Calculated properties

Task: estimate the LDA result for GaZnPdSr [R3m].
Answer: density of states within about 0.2 eV of the Fermi level 0.499 states/eV per atom and mean Fermi velocity 5.121 10⁵ m/s